Zr2InAs (space group R3m) | AM05 | ΔH_f -0.69 eV atom⁻¹
AsBa₂BiOSr₂ (space group Imm2) | DFT (r2SCAN) | ΔH_f -1.76 eV atom⁻¹
ScTaN2O (space group Fmm2) | DFT (LDA) | ΔH_f -2.08 eV atom⁻¹
Mo₄Ta₃ (space group R3̄m) | PET-OMAD-S (machine-learned potential) | ΔH_f -0.18 eV atom⁻¹
beryllium telluride (BeTe) (space group Fm3̄m) | r2SCAN+D3(BJ) | ΔH_f 0.11 eV atom⁻¹
AsGa₆N₂P₂Sb (space group P1) | r2SCAN-L (remark: doubtful: it includes the strain energy of another functional's geometry) | ΔH_f -0.27 eV atom⁻¹
Cd₃Ni₂ (space group P3̄m1) | hybrid DFT (HSE06) | ΔH_f 0.06 eV atom⁻¹
CsSe₃V (space group C222₁) | r2SCAN+SOC (remark: doubtful: it includes the strain energy of another functional's geometry) | ΔH_f -1.03 eV atom⁻¹